Simulation summary

Compound  Symmetry  Method  Remark  Result
PdZn₃Pu₂  R3̄m, rhombohedral  HSE06  not the ground state  theoretical VBM–CBM gap 0.00 eV
Pb₇S₃Se₄  C2/m, monoclinic  HSE06  -  theoretical smallest valence-to-conduction band gap at the same k-point 0.800 eV